Calculated properties

Crystal & Symmetry & Functional & Theoretical absorption threshold measured from the band-gap energy [eV] & Lowest photon energy with direct absorption coefficient α_dir ≥ 10 μm⁻¹ [eV] & Direct absorption coefficient at 589 nm [per μm] & Ideal PCE at 0.5 μm absorber thickness (direct transitions only) [%] \\
\hline
Na8As2Se & C2/m & r2SCAN+rVV10 shifted to the HSE06 gap & 0.29 & 2.30 & 8.2 & 22.4 \\
YAuSe2 & No. 40 & r2SCAN shifted to the HSE06 gap & 0.15 & 1.86 & 30 & 26.4 \\
Y4MgSe7 & Cm & r2SCAN+rVV10 shifted to the HSE06 gap & 1.00 & 3.32 & 0.55 & 11.1 \\
ZrNb3O6 & No. 148 & r2SCAN shifted to the HSE06 gap & 0.25 & 2.88 & 0.00 & 16.1 \\
InNpCl5 & No. 15 & r2SCAN+rVV10 shifted to the HSE06 gap & 0.14 & 4.03 & 0.00 & 9.7 \\
Fr3TeF8 & No. 121 & r2SCAN shifted to the HSE06 gap & 0.11 & 1.50 & 0.00 & 6.2 \\
Sr5Ti5O13 & No. 2 & r2SCAN+U shifted to the HSE06 gap & 0.27 & 1.68 & 15 & 20.2 \\
K3Y3TiS8 & No. 166 & r2SCAN+rVV10 shifted to the HSE06 gap & 0.10 & 2.70 & 0.00 & 14.8 \\
IrSeBr & No. 156 & r2SCAN+rVV10 shifted to the HSE06 gap & 0.12 & 2.48 & 0.00 & 15.0 \\
PbBiPuO6 & No. 163 & r2SCAN shifted to the HSE06 gap & 0.06 & 2.66 & 0.00 & 11.8 \\
Ba2AgCuSe2F2 & P-4m2 & r2SCAN shifted to the HSE06 gap & 0.04 & 3.51 & 0.00 & 12.6 \\
Ba3In2TeO9 & No. 71 & r2SCAN shifted to the HSE06 gap & 0.83 & 4.62 & 0.00 & 8.1 \\
MgGa2Te2Se2 & No. 5 & r2SCAN+rVV10 shifted to the HSE06 gap & 0.23 & 2.96 & 0.00 & 11.1 \\
Rb2CaNpTe4 & No. 10 & r2SCAN+rVV10 shifted to the HSE06 gap & 0.33 & 1.92 & 11 & 22.4 \\
KCuTe & P-6m2 & r2SCAN+rVV10 shifted to the HSE06 gap & 0.16 & 2.51 & 5.4 & 24.1 \\
Cd2PCl & No. 122 & r2SCAN+rVV10 shifted to the HSE06 gap & 0.11 & 3.02 & 1.6 & 19.8 \\